a free-standing (110) film of 8 cation layers cut from polar orthorhombic (Pca21) HfO2, polar axis c, with 5 H2O taken up on each face per 36 Å² cell; r2SCAN on r2SCAN+rVV10 geometries (remark: the same calculation in r2SCAN+rVV10 missed its lab check); surface formation energy (mean of both faces, relative to the crystal and free H2O at 0 K): -0.90 J/m^2; mean H2O uptake energy per molecule, relative to the adsorbate-free film (negative if downhill): -1.241 eV
m-Hf0.5Zr0.5O2 (001) slab in vacuum (P21/c, 6 cation layers), alternating Hf/Zr layers, coverage of 2 HCl per 27 Å² surface cell on each side; HSE06 on r2SCAN+rVV10 geometries (remark: not checked against measurements); surface formation energy (mean of both faces, relative to the crystal and free HCl at 0 K): -0.06 J/m^2; energy with respect to the bulk monoclinic (P21/c) phase and isolated HCl at 0 K: -16.6 meV per cation; bulk energy of the parent phase with respect to monoclinic P21/c bulk: 0.1 meV per cation; mean HCl uptake energy per molecule, relative to the adsorbate-free film (negative if downhill): -1.329 eV